First-principles data

HfZrCu2Ge4 (P4mm) was studied in r2SCAN, where its ρλ figure of merit along the worst transport axis equals 21.3 ×10⁻¹⁶ Ω m². Within r2SCAN shifted to the HSE06 gap, LaBS3O12 (C2/c) is found to have a refractive index n along [010] at λ = 589 nm of 1.57, a n(589 nm) at 6° from the a axis of 1.58 and a principal refractive index at 589 nm (axis nearly normal to the ab plane) of 1.59.